Crystal	Space group	System	Theory	Result
Te7S	P3221, No. 154	-	DFT-HSE06	calculated VBM–CBM gap 0.68 eV
PaUTi	P-3m1	-	DFT-r2SCAN	intrinsic resistivity at 300 K 40.3 micro-ohm cm
YGeSiH4BrF2	P2/m, No. 10	-	DFT-HSE06	calculated VBM–CBM gap 3.28 eV
CdAlSbTe	R3m, No. 160	temperature: 600, bands: hse06, doping: 19	Boltzmann transport at a constant relaxation time (r2SCAN's bands fitted to HSE06's, with spin-orbit coupling)	thermopower at 600 K for 10¹⁹ cm⁻³ hole doping within the constant scattering time approximation 313 uV/K; hole conductivity effective mass at 600 K and a carrier concentration of 10¹⁹ cm⁻³ 0.47 m₀; N_v*K* (p-type, 10¹⁹ cm⁻³, 600 K) 1.3; maximum p-type power factor at 600 K (τ = 10 fs) 15.6 μW/(cm K²); doping-optimized p-type power factor along the most favorable axis at 600 K for a 10 fs scattering time 16.6 μW/(cm K²); peak σS² along the most favourable axis relative to σS² along the least favourable axis at equal p-type doping (600 K) 1.2
InAlP2	P-4m2, No. 115	(112) facet	r2SCAN+rVV10	surface formation energy 0.98 J/m²
Bi2OF4	R-3m	-	DFT-HSE06	calculated VBM–CBM gap 5.25 eV
BaSr3Eu2Mg2Si4O16	P2/c, No. 13	-	DFT-r2SCAN	E_f -3.24 eV/atom
Zr3GeO8	I-42m, No. 121	-	DFT-HSE06	calculated VBM–CBM gap 5.77 eV
CsAgCuNbTe4	Ama2, No. 40	-	DFT-r2SCAN	shear modulus 6 GPa; modulus of elasticity in tension 17 GPa
Be2GaF7	R-3	temperature: 300, grain: 20, mass of: Ga, mass: 27.0	Boltzmann equation in r2SCAN, with Ga's mass set to 27	share of κ_lat due to interband phonon tunnelling at room temperature (r2SCAN, Boltzmann equation, mass substitution on one element) 8.38 %; relative weight of four-phonon processes in the scattering of heat-conducting phonons at room temperature after changing the mass of one atomic species (r2SCAN Boltzmann transport) 17.1 %; phonon mean free path at 50% cumulative lattice thermal conductivity at room temperature (BTE, r2SCAN, one element's mass changed) 6.0 nm; lattice thermal conductivity along the a axis at room temperature from the Boltzmann transport equation in r2SCAN with the atomic mass of one element changed 5.20 W m⁻¹ K⁻¹; b-axis lattice thermal conductivity at room temperature (BTE, r2SCAN) with the atomic mass of one element changed 5.20 W m⁻¹ K⁻¹; phonon thermal conductivity in the c direction at room temperature from the BTE with r2SCAN force constants and one element assigned a different mass 4.84 W m⁻¹ K⁻¹
SrV2O4	C2221, No. 20	-	r2SCAN+U	shear modulus 98 GPa; modulus of elasticity in tension 247 GPa
TaVMnCo2NiSb3	Cm, No. 8	-	DFT-r2SCAN	mean atomic volume 17.0 A^3/atom